First-principles data

With MACE-MPA-0 (machine-learned potential), we obtain for Heusler TiCo2Sn (Fm-3m, cubic) a bulk modulus of 166 GPa.